- HfZrS4 (space group P-1): r2SCAN+rVV10 (remark: doubtful: it includes the strain energy of another functional's geometry) relative energy taking the C2/m atomic ordering with 33% unlike-species pairs as zero 0.218 meV atom⁻¹